Simulation summary

Compound, Symmetry, Case, experiment, Functional, Remark, Result
CoIn4, Pm-3m, -, -, r²SCAN, -, volume 24 Å³/atom
Cu2Al (10-10) surface, P-3m1, slab thickness = 7.1 Å, -, HISS, doubtful: it includes the strain energy of another functional's geometry, surface energy 1.6 J/m2
LaYSc2Zn2In2, P-4m2, -, -, HISS, doubtful: the cell and its end members may not have kept one structure, energy of mixing from YScZnIn and LaScZnIn in the P42/mmc structure -5.060 meV/atom
Fe2Co3Cu3, P-4m2, -, -, MS2, -, density of states within about 0.4 eV of the Fermi level 0.570 states/eV per atom; spin polarisation near the Fermi level -48.09 %; largest spin moment on one atom 2.794 μB
RbKMgSnTe4, I222, -, -, SevenNet-l3i5 (machine-learned potential), -, transverse speed of sound in a polycrystal 1.184 km/s; elastic Debye temperature 119.0 K
V3Se4 (010) surface, C2/m, slab thickness = 8.3 Å, -, SevenNet-l3i5 (machine-learned potential), not the ground state, surface energy 0.7 J/m2
V3Mn2Fe, P4/mmm, "Cr-for-Mn substitution (Cr_Mn), 1-in-8 replacement", -, r²SCAN, doubtful, spin polarisation near the Fermi level 12.48 %; net spin moment of the cell 4.569 μB; largest spin moment on one atom 2.851 μB
CoAgCu4 (110) surface, P4mm, slab thickness = 7.3 Å, -, GGA-PBEsol, -, density of states within about 0.2 eV of the Fermi level 0.631 states/eV per atom; largest spin moment on one atom 1.779 μB
WRuO4, Cmmm, "neutral Ru-on-W antisite, 24-atom cell", -, r²SCAN, -, density of states within about 0.4 eV of the Fermi level 0.451 states/eV per atom
stannite Cu2HgSiTe4, I-42m, "Se substituting for Te, 1 in 16", -, HSE06, doubtful: it includes the strain energy of another functional's geometry, substitution energy -0.3 eV
Ti4MoIr3, I4/mmm, -, -, LDA, -, density of states within about 0.2 eV of the Fermi level 0.556 states/eV per atom
AlN, Fm-3m, -, "AlN (2H wurtzite, P63mc): band gap 6.3 eV (direct)", rVV10, -, computed widest gap near the Fermi level 4.802 eV; computed gap between filled and empty levels 4.802 eV
SrAu3Si2, P-1, -, -, r²SCAN, -, density of states within about 0.4 eV of the Fermi level 0.357 states/eV per atom
Nb3Sb2Te5, I-43m, "Bi-for-Te substitution (Bi_Te) (4-fold site), 1-in-20 replacement", -, HSE06, -, substitution energy 1.6 eV
CoPt2 (110) surface, I4/mmm, slab thickness = 7.6 Å, -, GGA-PBEsol, -, magnetic moment 0.9 μB/atom
Na2MnSiSe4, P-4, "neutral antisite Si on the Mn sublattice (Si_Mn) (site 2 of 2), 32-atom supercell", -, HISS, -, computed widest gap near the Fermi level 1.986 eV; computed gap between filled and empty levels 1.986 eV; net spin moment of the cell 5 μB; largest spin moment on one atom 4.556 μB